{"formula": "LaSr2NaSe4", "sg": "P2/m, No. 10", "xc": "r2SCAN+D3(BJ)", "average high-frequency dielectric constant": 5.104, "zero-frequency electronic refractive index (directional average)": 2.259}
{"formula": "pyrite-type ZnO2", "case": "under biaxial strain of -1.5% in the (001) plane", "xc": "DD-r2SCANH", "calculated minimum vertical band gap [eV]": 5.919}
{"formula": "Al4GaInP2Sb4", "sg": "Cm, No. 8", "xc": "PBEsol", "calculated band gap Eg [eV]": 0.67}
{"formula": "AlLaTe2", "sg": "Pm, No. 6", "xc": "r2SCAN", "hole effective mass (harmonic mean over directions) [m_e]": 0.179}
{"formula": "TiPtS4", "sg": "P-3m1", "xc": "r2SCAN+D3(BJ)", "lowest optical-branch frequency at the BZ center (negative for an imaginary mode) [1/cm]": 36.16}
{"formula": "tetradymite-type Bi2Te2Se", "xc": "r2SCAN+D3(BJ)", "atomic volume [Å³ per atom]": 32.9}
{"formula": "ZnCdMg2O4", "sg": "P-4m2, No. 115", "case": "under biaxial strain of +2% in the (001) plane", "xc": "rMS-RPBEl", "E_strain [meV/atom]": 2.396, "avg. in-plane stress (+ = tension) [GPa]": 1.268}
{"formula": "Ga2MgSiAs4", "sg": "I-42m, No. 121", "xc": "r2SCAN", "remark": "doubtful", "εs": 12.5}